Simulation summary

We ran MS-PBEl on orthorhombic strontium zinc oxide Sr₂ZnO₃ [Immm] and found that its hole mass (harmonic mean over directions) is 1.764 m_e.
We ran DFT-r2SCAN on triclinic Cd₂Hg₂Se₂TeS [P1] (remark: doubtful: the gap is so narrow that the bands may be inverted) and found that its hole mass (harmonic mean over directions) is 0.093 m_e.
We ran rSCAN on orthorhombic gallium tantalum oxide GaTaO₄ [Cmmm] and found that its hole mass (harmonic mean over directions) is 1.737 m_e.
We ran MS0 on monoclinic LiRbI₂O₆ [Pm] and found that its hole mass (harmonic mean over directions) is 1.045 m_e.